Simulation summary

α-cristobalite SiO2(101) with 4.9 single silanols per nm², band of the bend of OH bonded to Si (mixed with the Si-O stretch of OH bonded to Si; one mode per cell) at the reacting site before the step O-SiH3* + H2O → O-SiH2(OH)* + H2 (earlier: SiH3(NiPr2) binds at O-H and loses NiPr2 as HNiPr2), 1.6 nm² cell | DFT-PBEsol (remark: not checked against measurements) | integrated IR absorption intensity per cell, polarised along the surface normal 37 km/mol
Si(100)-(2×1), with one H on each dimer atom, band of the Ru-C stretch of CH bonded to two C and Ru (the higher in wavenumber of 2 such; one mode per cell) at the reacting site after the step Si-H* + RuCp2 → Si-Ru(C5H5)* + CpH, 1.2 nm² cell | DFT-PBEsol (remark: not checked against measurements; the product may have lower forms) | integrated IR absorption intensity per cell, polarised along the surface normal 0.5 km/mol